Simulation summary

compound  system  theory  remark  lost infrared intensity, normalised to one cell and quoted for a single line of matching height [km/mol]
otherwise hydrogen-terminated Si(110) surface  loss peak (mostly the antisymmetric deformation of CH3 bonded to Si) in the infrared difference spectrum (after less before, reacting groups only, field normal to the surface, 20 cm-1 line width) of the step SiH2CH3* → SiH* + CH4(g) (at two bonded surface atoms (Si-SiH2CH3 and Si-H)), cell covering 1.3 square nanometres  r2SCAN+rVV10  not checked against measurements; this method's intensities are noisy on Si and Ge, and weak ones by twofold or more; the product may have lower forms  3.5